Formula & Case & Theory & Remark & Result \\
\hline
rock-salt AlN co-doped with 12.5 at.% Ca and 12.5 at.% Si (cation basis) & zero pressure, one Al$_{36}$Ca$_{6}$Si$_{6}$N$_{48}$ SQS & r2SCAN+rVV10 & - & mean Bader charge on Al atoms 2.52 e; mean Bader charge on Si atoms 3.09 e; mean Bader charge on Ca atoms 1.38 e; mean Bader charge on N atoms -2.45 e \\
tetragonal (P42/nmc) ZrO2 with Al on 3.12% of the cation sites and F on 1.56% of the anion sites & stress-free, one quasi-random Zr31AlO63F cell & r2SCAN+rVV10 & - & mean Bader charge on Al atoms 2.60 e; mean Bader charge on Zr atoms 2.70 e; mean Bader charge on O atoms -1.35 e; mean Bader charge on F atoms -0.88 e \\
layered hexagonal (held flat) AlN with Ca on 25% of the cation sites and Si on 25% of the cation sites & stress-free, one quasi-random Al24Ca12Si12N48 cell & r2SCAN+rVV10 & - & mean Bader charge on Al atoms 2.50 e; mean Bader charge on Ca atoms 1.43 e; mean Bader charge on Si atoms 3.08 e; mean Bader charge on N atoms -2.37 e \\
zinc blende Al0.67Sc0.33N with P on 8.33% of the anion sites & stress-free, one quasi-random Al32Sc16P4N44 cell & r2SCAN+rVV10 & - & mean Bader charge on Al atoms 2.46 e; mean Bader charge on Sc atoms 1.88 e; mean Bader charge on N atoms -2.27 e; mean Bader charge on P atoms -2.22 e \\
polar orthorhombic Hf$_{0.5}$Zr$_{0.5}$O$_{2}$ (space group Pca2_1) with 3.12% of the cations replaced by Al and 1.56% of the anions replaced by F & zero pressure, one Zr$_{16}$Hf$_{15}$AlO$_{63}$F SQS & r2SCAN+rVV10 & - & mean Bader charge on Al atoms 2.60 e; mean Bader charge on Hf atoms 2.73 e; mean Bader charge on Zr atoms 2.69 e; mean Bader charge on O atoms -1.36 e; mean Bader charge on F atoms -0.88 e \\
rock-salt Al$_{0.83}$Sc$_{0.17}$N doped with 12.5 at.% Gd (cation basis) & zero pressure, one Al$_{34}$Sc$_{8}$Gd$_{6}$N$_{48}$ SQS & r2SCAN+rVV10 & - & mean Bader charge on Al atoms 2.51 e; mean Bader charge on Sc atoms 1.89 e; mean Bader charge on Gd atoms 1.88 e; mean Bader charge on N atoms -2.33 e \\
beryllium- and tin-codoped wurtzite AlN, with 4.17% and 4.17% of cation sites occupied, respectively & zero pressure, one Al$_{44}$Be$_{2}$Sn$_{2}$N$_{48}$ SQS & r2SCAN+rVV10 & - & mean Bader charge on Al atoms 2.50 e; mean Bader charge on Be atoms 1.73 e; mean Bader charge on Sn atoms 2.04 e; mean Bader charge on N atoms -2.45 e \\
rock salt AlN with Yb on 4.17% of the cation sites & stress-free, one quasi-random Al46Yb2N48 cell & r2SCAN+rVV10 & - & mean Bader charge on Al atoms 2.54 e; mean Bader charge on Yb atoms 1.91 e; mean Bader charge on N atoms -2.51 e \\
planar-constrained hexagonal h-Al$_{0.75}$Sc$_{0.25}$N with 8.33% of the cations replaced by Y & zero pressure, one Al$_{32}$Sc$_{12}$Y$_{4}$N$_{48}$ SQS & r2SCAN+rVV10 & - & mean Bader charge on Al atoms 2.50 e; mean Bader charge on Y atoms 1.95 e; mean Bader charge on Sc atoms 1.88 e; mean Bader charge on N atoms -2.30 e \\
Al-doped monoclinic HfO$_{2}$ (P21/c) with Al on 6.25% of cation sites and charge-compensating vacancies on 1.56% of O sites & polar-phase (111) in-plane lattice, ε$_{∥}$ = -1%, this phase in its lowest-energy epitaxial orientation, single quasirandom Hf$_{30}$Al$_{2}$O$_{63}$ supercell & r2SCAN+rVV10 & the monoclinic phase is strongly distorted & mean Bader charge on Al atoms 2.59 e; mean Bader charge on Hf atoms 2.73 e; mean Bader charge on O atoms -1.38 e \\
wurtzite-type Al$_{0.75}$Sc$_{0.25}$N containing Zr at 18.8% of cation sites and charge-balancing cation vacancies at 6.25% of cation sites & zero pressure, one Al$_{24}$Sc$_{12}$Zr$_{9}$N$_{48}$ SQS & r2SCAN+rVV10 & - & mean Bader charge on Al atoms 2.49 e; mean Bader charge on Zr atoms 2.32 e; mean Bader charge on Sc atoms 1.89 e; mean Bader charge on N atoms -2.15 e \\
aluminum and tantalum co-doped ZrO$_{2}$, antipolar orthorhombic phase (Pbca), at 6.25% and 6.25% of cation sites, respectively & zero pressure, one Zr$_{28}$Al$_{2}$Ta$_{2}$O$_{64}$ SQS & r2SCAN+rVV10 & - & mean Bader charge on Al atoms 2.60 e; mean Bader charge on Zr atoms 2.69 e; mean Bader charge on Ta atoms 3.04 e; mean Bader charge on O atoms -1.35 e \\
layered hexagonal (held flat) Al0.75Sc0.25N with Zn on 4.17% of the cation sites and O on 4.17% of the anion sites & stress-free, one quasi-random Al34Sc12Zn2N46O2 cell & r2SCAN+rVV10 & - & mean Bader charge on Al atoms 2.52 e; mean Bader charge on Sc atoms 1.89 e; mean Bader charge on Zn atoms 1.17 e; mean Bader charge on N atoms -2.33 e; mean Bader charge on O atoms -1.60 e \\
rock salt AlN with B on 8.33% of the cation sites & stress-free, one quasi-random Al44B4N48 cell & r2SCAN+rVV10 & - & mean Bader charge on Al atoms 2.54 e; mean Bader charge on B atoms 2.26 e; mean Bader charge on N atoms -2.52 e \\
indium-doped wurtzite AlN (16.7% of cation sites) with dopants only in alternate basal planes & supercell of Al$_{40}$In$_{8}$N$_{48}$, σ$_{ij}$ = 0 for all components & r2SCAN+rVV10 & - & mean Bader charge on Al atoms 2.50 e; mean Bader charge on In atoms 1.55 e; mean Bader charge on N atoms -2.34 e \\
La-substituted Al$_{0.75}$Sc$_{0.25}$N in the zinc blende structure, with a La cation site fraction of 2.08% & zero pressure, one Al$_{35}$Sc$_{12}$LaN$_{48}$ SQS & r2SCAN+rVV10 & - & mean Bader charge on Al atoms 2.48 e; mean Bader charge on Sc atoms 1.86 e; mean Bader charge on La atoms 1.75 e; mean Bader charge on N atoms -2.31 e \\
rock-salt Al$_{0.67}$Sc$_{0.33}$N doped with 12.5 at.% In (cation basis) & zero pressure, one Al$_{26}$Sc$_{16}$In$_{6}$N$_{48}$ SQS & r2SCAN+rVV10 & - & mean Bader charge on Al atoms 2.52 e; mean Bader charge on Sc atoms 1.90 e; mean Bader charge on In atoms 1.66 e; mean Bader charge on N atoms -2.21 e \\
zinc- and tantalum-codoped wurtzite AlN, with 4.17% and 2.08% of cation sites occupied, respectively & zero pressure, one Al$_{45}$Zn$_{2}$TaN$_{48}$ SQS & r2SCAN+rVV10 & - & mean Bader charge on Al atoms 2.50 e; mean Bader charge on Zn atoms 1.09 e; mean Bader charge on Ta atoms 2.53 e; mean Bader charge on N atoms -2.44 e \\
layered hexagonal (held flat) AlN with Sc on 25% of the cation sites & stress-free, one quasi-random Al36Sc12N48 cell & r2SCAN+rVV10 & - & mean Bader charge on Al atoms 2.52 e; mean Bader charge on Sc atoms 1.88 e; mean Bader charge on N atoms -2.36 e \\
Ge-doped layered hexagonal AlN with charge-compensating cation vacancies (Ge on 18.8%, vacancies on 6.25% of cation sites), layers held flat & zero pressure, one Al$_{36}$Ge$_{9}$N$_{48}$ SQS & r2SCAN+rVV10 & - & mean Bader charge on Al atoms 2.53 e; mean Bader charge on Ge atoms 2.15 e; mean Bader charge on N atoms -2.30 e \\
w-AlN:B with B at 4.17% of cation sites & (0001) layer biaxially strained by +3%, one Al$_{46}$B$_{2}$N$_{48}$ quasirandom cell, no configurational averaging & r2SCAN+rVV10 & - & mean Bader charge on Al atoms 2.50 e; mean Bader charge on B atoms 2.15 e; mean Bader charge on N atoms -2.48 e \\
planar-constrained hexagonal h-Al$_{0.67}$Sc$_{0.33}$N with 16.7% of the cations replaced by La & in-plane lattice fixed to that of wurtzite (0001) at +2% biaxial strain, one Al$_{24}$Sc$_{16}$La$_{8}$N$_{48}$ special quasirandom structure & r2SCAN+rVV10 & - & mean Bader charge on Al atoms 2.48 e; mean Bader charge on Sc atoms 1.87 e; mean Bader charge on La atoms 1.78 e; mean Bader charge on N atoms -2.16 e \\
monoclinic (P21/c) Hf0.5Zr0.5O2 with Al on 12.5% of the cation sites and Ta on 12.5% of the cation sites & stress-free, one quasi-random Hf12Zr12Al4Ta4O64 cell & r2SCAN+rVV10 & - & mean Bader charge on Al atoms 2.60 e; mean Bader charge on Hf atoms 2.72 e; mean Bader charge on Zr atoms 2.68 e; mean Bader charge on Ta atoms 3.03 e; mean Bader charge on O atoms -1.36 e \\
Hf/C co-doped AlN (4.17% Hf on metal sites, 4.17% C on anion sites) constrained to the flat-layered hexagonal geometry & zero pressure, one Al$_{46}$Hf$_{2}$C$_{2}$N$_{46}$ SQS & r2SCAN+rVV10 & - & mean Bader charge on Al atoms 2.52 e; mean Bader charge on Hf atoms 2.31 e; mean Bader charge on N atoms -2.50 e; mean Bader charge on C atoms -2.94 e \\